First-principles data

compound & space group & system & method & remark & result \\
\hline
(11-20)-oriented rhombohedral RbLi2YCl6 surface & R-3 & 13.0 Å slab & optB86b-vdW & - & ionization energy 7.31 eV \\
SrNiTeO6 & P312 & neutral Sr interstitial, 27-atom cell & DFT (PBEsol) & - & total spin magnetic moment of the cell 2 μB; maximum local spin moment 0.693 μB \\
Ni4Zn & - & (110) film, around 12 Å thick, {210} surface in the parent cubic setting, substitutional Cu on the outermost Ni sites & HISS & - & density of states within about 0.2 eV of the Fermi energy 0.207 states/eV per atom; spin polarization around the Fermi energy 0.37 %; maximum local spin moment 0.971 μB \\
(10-10)-oriented hexagonal Mn5Co surface & P-62m & 11.1 Å slab & DFT (PBEsol) & doubtful & surface energy σ 3.25 J/m² \\
(100)-oriented tetragonal CaTaIr surface & P4/nmm & 11.1 Å slab & DFT (r2SCAN) & - & surface energy σ 1.67 J/m² \\
orthorhombic LaLuCr2CSi2 & Cmcm & - & hybrid DFT (HSE06) & - & computed band gap E_g 0.00 eV \\
monoclinic In5Al2As6Sb & Cm & neutral arsenic-on-aluminum antisite (next to 4 As), 28-atom supercell, referenced to the pure elements & DFT (LDA) & doubtful: it includes the strain energy of another functional's geometry & defect formation energy 2.06 eV \\
triclinic Ba2Sr2Ca3 & P-1 & - & PET-OMAD-S (machine-learned potential) & without LO-TO splitting & maximum zone-center phonon frequency (no LO-TO splitting) 126 1/cm \\
tetragonal BeCdSi2As4 & I-4 & cadmium-site aluminum, 1-in-4 replacement & DFT (PBEsol) & - & substitution energy E_sub 0.10 eV \\
tetragonal FePdNi2N & P4/mmm & iron-site aluminum, 1-in-6 replacement & DFT (PBEsol) & - & unit cell dimension a 3.744 Å; c lattice constant 3.827 Å; average of the 2 shortest interatomic distances from the doping site 2.035 Å; relative variation of the volume per atom 0.500 % \\
rhombohedral Li4CuCl5 & R3m & lithium-site palladium (site 3 of 4), 1-in-16 replacement & DFT (r2SCAN) & - & unit cell dimension a 3.878 Å; c lattice constant 46.90 Å; average of the 4 shortest interatomic distances from the doping site 2.556 Å; relative variation of the volume per atom 0.088 % \\
Ti2Nb2CN3 & P4/mmm & (110) surface, 10.8 Å film & hybrid DFT (HSE06) & - & density of states within about 0.2 eV of the Fermi energy 0.312 states/eV per atom \\
tetragonal Sc4TiN5 & I4/mmm & - & DFT (PBEsol) & - & lowest Γ-point phonon frequency excluding acoustic modes (imaginary reported as negative) 164.4 1/cm \\
tetragonal Y3RuAu2 & P4/mmm & neutral ruthenium-on-gold antisite, 24-atom supercell, referenced to the pure elements & PET-OMat-S (machine-learned potential) & - & defect formation energy 1.22 eV \\
monoclinic Sb4P3Se & Pm & - & DFT (PBEsol) & - & computed band gap E_g 0.00 eV \\
orthorhombic Ta3W13 & Amm2 & tantalum-site niobium (next to 2 Ta and 6 W), 1-in-6 replacement & hybrid DFT (HSE06) & - & substitution energy E_sub 0.10 eV \\